| formula | case | functional | result |
|---|---|---|---|
| the gas-phase protolysis MoH(CH3O)Cp2 + CH3OH → Mo(CH3O)2Cp2 + H2 | - | ωB97X-D3(BJ) | r(Mo–O) for the bond formed in the first product 2.01 Å; Mayer bond order of the new Mo-O bond in the first product 0.82; partial atomic charge (Hirshfeld) on Mo in product 1 0.61 e; length of the hydrogen–hydrogen bond formed in the second reaction product 0.76 Å; Mayer bond order of the new H-H bond in the second product 1.00 |
| gas-phase protolysis MoH2(EtCp)2 + CH3OH → MoH2(CH3O)(EtCp) + EtCpH | EtCpH: 1-ethylcyclopentadiene | ωB97X-D3(BJ) | r(Mo–O) for the bond formed in the first product 1.83 Å; Mayer bond order of the new Mo-O bond in the first product 0.94; partial atomic charge (Hirshfeld) on Mo in product 1 0.45 e; d(H–C) of the new bond in the second product 1.11 Å; Mayer bond order of the second product's new hydrogen–carbon bond 0.92 |